Simulation summary

crystal; case; method; remark; ²H C_Q [MHz]; electric field gradient asymmetry parameter
non-crystalline InGaZnO₄ formed by cooling at 3 kelvin per picosecond; "H atom (neighbours Zn at 1.54 Å (which has 3 O); nearest O at 2.39 and 2.63 Å) at interstitial H (charge -1; as H on metal; nearest metals Zn at 1.5 Å, Ga at 2.5 Å, Ga at 2.7 Å, In at 2.9 Å and Ga at 3.0 Å)"; r2SCAN; "such values missed their lab check, which had only other elements; a learned potential made the glass; usually not the lowest form at this charge; includes a lasting rearrangement of the glass"; 0.076; 0.07